Calculated properties

| crystal | case | functional | remark | smallest distance between an tantalum atom and any iridium atom [angstrom] | Bader charge qB of the Ta impurity [e] | extra boundary-normal displacement of the grains compared with the clean boundary (positive = expansion) [angstrom] |
|---|---|---|---|---|---|---|
| Ta at the Σ3 (112)[1-10] symmetric tilt grain boundary in fcc Ir | substituting for Ir, 1.38 solute atoms per nm² | r2SCAN | the solute's site lies off the boundary plane | 2.69 | 1.76 | 0.02 |